Computed values

orthorhombic Zr2Sn3O10 (Cmmm) by rigid-ion Morse (force field) => V/N 12.3 A^3/atom
tetragonal Rb2CsScF6 (I4/m), -1.2% (110) biaxial strain by LDA => calculated Eg^dir 6.038 eV
cubic MnSe2 (Pa-3), +3% (001) biaxial strain by LDA (remark: not the ground state) => magnetic moment 0.36 μB per atom [experiment: MnSe2 (P-3m1): saturation moment per atom 1.3 μB (monolayer, film, approximate, MBE-grown on GaSe-seeded GaAs)]
NiPt (R-3m) by AM05 => V/N 12.9 A^3/atom
WFe2Al (I4/mmm) by optB86b-vdW => enthalpy of formation -0.26 eV atom⁻¹
Fe2Ga (Cmmm) by PBEsol => enthalpy of formation -0.01 eV atom⁻¹
orthorhombic WNb6 (Fmmm) by GFN1-xTB (tight binding) => V/N 18.5 A^3/atom
TiCO4 (P63mc) by HSE03 => calculated Eg^dir 4.918 eV
trigonal Al3PAs2 (P3m1), under +3% shear between [11-20] and [0001] by GW (G0W0@PBE) => calculated Eg^dir 2.601 eV
Ti3VSi2Ge2 (Pmmm) by TPSS => D(E) averaged from about 0.2 eV below to about 0.2 eV above EF 0.648 states/eV per atom
wurtzite InSb (P6_3mc), from an initial WZ structure by PBE => Voigt–Reuss–Hill shear modulus 18.69 GPa, VRH-averaged elastic modulus E 47.93 GPa, elastic constant C11 63.86 GPa, elastic constant C12 26.61 GPa, elastic constant C13 18.51 GPa, elastic constant C33 75.01 GPa [experiment: InSb (zincblende, F-43m): shear modulus 24.2 GPa (isotropic polycrystal average), Young's modulus 61.9 GPa (isotropic polycrystal average)]
trigonal InGa3Se3S (P3m1), uniaxial [1-100] strain of +1.5% by PET-MAD-S 1.6+D3(BJ) (machine-learned potential) => V/N 24.9 A^3/atom
tetragonal Ge2HfNbO6 (I4mm), at 6 GPa by PBE => calculated band gap 0.00 eV
TiAl3 (P4/mmm) by PBEsol => lowest optical-branch frequency at the BZ center (negative for an imaginary mode) 104.0 cm-1
Cs2FBr (P4/mmm) by PBE => effective mass of electrons 0.37 m_e
trigonal PtSeTe (P3m1), uniaxial [11-20] strain of +1.2% by PBE => V/N 24.2 A^3/atom
orthorhombic GeSi3 (Pmn2_1), -0.75% (001) biaxial strain by GFN1-xTB (tight binding) => orientationally averaged effective hole mass (harmonic average) 0.258 m_e, energy difference ΔE with respect to the unstrained lattice 1.008 meV/atom, average in-plane stress (σxx + σyy)/2 (tensile > 0) -0.964 GPa
tetragonal Sr2ZrTiO6 (P4/mmm), at 12 GPa by PBEsol => effective mass of electrons 0.54 m_e
tetragonal TiMoCoAu (P4mm), +1.6% (001) biaxial strain by PBEsol => D(E) averaged from about 0.2 eV below to about 0.2 eV above EF 1.072 states/eV per atom, average Fermi velocity 2.476 10⁵ m/s
FeCrO4, sheet, +3% uniaxial strain in its plane, at right angles to a shortest lattice vector by PBEsol => transverse in-plane strain ε_trans -1.430 %
orthorhombic AsTaF8 (Cmmm) by PET-MAD-S 1.6+D3(BJ) (machine-learned potential) (remark: without LO-TO splitting) => highest Γ-point phonon frequency 693 cm-1
hexagonal TiSiO4 (P6_3mc) by r2SCAN => enthalpy of formation -3.09 eV atom⁻¹
orthorhombic ZrTi3O8 (C222), uniaxial [001] strain of -1.6% by PET-OMat-S (machine-learned potential) => V/N 12.4 A^3/atom
Sb2GeO5 (Cmc21) by PBE => orientationally averaged effective hole mass (harmonic average) 2.352 m_e